SOGGA gives Au5Cu4Ge (P4/mmm) a density of states within about 0.2 eV of the Fermi energy of 0.292 states/eV per atom. HSE06 hybrid DFT gives C replacing N (C_N) (next to 1 Cr, 1 Ti and 4 W) in Cr2WTiN2 (No. 99) (site fraction 1/8) a ΔE_sub of 0.7 eV. PBE0 predicts that Cs5CuO2Te (P4/mmm) has a calculated largest energy gap near the Fermi level of 2.656 eV and a calculated HOMO-LUMO energy gap ΔEHL of 2.656 eV. PET-OMat-S (machine-learned potential) predicts that MoTi5C6 (No. 12) has a softest optical mode frequency at q = 0 (negative if unstable) of 177.1 1/cm. DFT (PBEsol) gives the (11-20) facet of SnAgCsCl6 (No. 149) (13.6 Å thick film) a γ_surf of 0.2 J/m2. HSE06 hybrid DFT gives the (100) facet of Ca5S4Se (No. 12) (11.6 Å thick film) a calculated minimum direct energy gap of 1.742 eV. MACE-MPA-0 (machine-learned potential) predicts that Hf2ZrIn3 (Cmmm) has a formation energy from the elements of -0.2 eV per atom. rev-vdW-DF2 gives a neutral Ni vacancy (V_Ni) in Ni4PtMo (No. 216) (supercell size: 24 atoms) a density of states within about 0.4 eV of the Fermi energy of 1.038 states/eV per atom. DFT (PBEsol) predicts that quadruple perovskite Al4Mn3YO12 (remark: not the ground state) has a CBM effective mass of 1.63 m_e. DFT (PBEsol) gives neutral interstitial H (H_i) in Nb4Ba3O12 (No. 229) (relative to the pure elements, supercell of 38 atoms) (remark: doubtful) an E_f of 0.8 eV. DFT-LDA gives Te replacing Sb (Te_Sb) in Ca3NSb (No. 194) (site fraction 1/6) a calculated largest energy gap near the Fermi level of 0.709 eV and a calculated HOMO-LUMO energy gap ΔEHL of 0.000 eV. HSE06 hybrid DFT gives Sc2Se3 (No. 148) a calculated largest energy gap near the Fermi level of 1.842 eV and a calculated HOMO-LUMO energy gap ΔEHL of 1.842 eV. In experiments on Sc2Se3 (Fddd), the band gap is 2.13 eV. r2SCAN-L predicts that a neutral Y-on-Mg antisite (Y_Mg) (site 2 of 2) in YMg6Ca (No. 123) (supercell size: 32 atoms) has a density of states within about 0.4 eV of the Fermi energy of 0.752 states/eV per atom. DFT (PBEsol) predicts that Ga2Ni2LaMg (No. 164) has a C33 of 137.8 GPa, a C44 of 36.00 GPa, a VRH Poisson's ratio of 0.310, a vL (polycrystal) of 4.676 km/s, a transverse sound velocity vt of the polycrystalline aggregate of 2.454 km/s and an elastic-constant Debye temperature TD of 314.3 K. DFT-LDA predicts that the (001) facet of IrZr2P (No. 11) (21.2 Å thick film) (remark: doubtful: it includes the strain energy of another functional's geometry) has a γ_surf of 2.2 J/m2. PET-OMAD-S (machine-learned potential) predicts that a neutral Ir vacancy (site 3 of 3) in WIr2Rh (Amm2) (32-atom cell, from the pure elements) has an E_f of 3.0 eV. BEEF-vdW gives a neutral Rh-on-Sn antisite in RhSn4 (C2/m) (30-atom cell, Rh-rich) (remark: doubtful: it includes the strain energy of another functional's geometry) an E_f of 0.4 eV. r2SCAN+SOC gives the (11-20) facet of Zn3Hg2Se2Te3 (No. 160) (8.6 Å thick film) (remark: doubtful: it includes the strain energy of another functional's geometry) a γ_surf of 0.2 J/m2. HSE06 hybrid DFT predicts that a neutral Mg vacancy in SrMg4Ge3 (P4/mmm) (32-atom cell, from the pure elements) (remark: doubtful: it includes the strain energy of another functional's geometry) has an E_f of 1.4 eV. r2SCAN meta-GGA predicts that Pt replacing Sn (Pt_Sn) in cubic SnNb3 (site fraction 1/8) has a cell length a of 5.286 Å, an average distance from the dopant site to its 12 nearest neighbors of 2.917 Å and a change in average atomic volume of -1.026 %. rVV10 predicts that Pb2SrI2Br4 (No. 6) has a CBM effective mass of 0.43 m_e. r2SCAN+D3(BJ) gives a neutral Te-on-Cd antisite (Te_Cd) in Zn3CdS2Te2 (No. 6) (supercell size: 32 atoms) a calculated largest energy gap near the Fermi level of 1.098 eV and a calculated HOMO-LUMO energy gap ΔEHL of 1.098 eV. HSE06 hybrid DFT gives the (010) facet of Ag2CaGeF8 (No. 65) (11.4 Å thick film) a calculated minimum direct energy gap of 3.968 eV. DFT (PBEsol) gives NiNb4 (No. 69) a softest optical mode frequency at q = 0 (negative if unstable) of 74.86 1/cm.